Q: What does PET-OMAD-S+D3(BJ) (machine-learned potential) give for As3Ga2In4Sb3 (space group C2, monoclinic) (-1.2% uniaxial strain along [001])?
A: The energy relative to the unstrained cell is 0.538 meV/atom and the uniaxial stress, positive in tension is -0.492 GPa.

Task: estimate the SevenNet-0 (machine-learned potential) result for manganese sulfide (space group Cmc2_1, orthorhombic) (+1% uniaxial strain along [001], other dimensions held) (remark: doubtful).
Answer: energy relative to the unstrained cell 0.537 meV/atom and uniaxial stress, positive in tension 0.771 GPa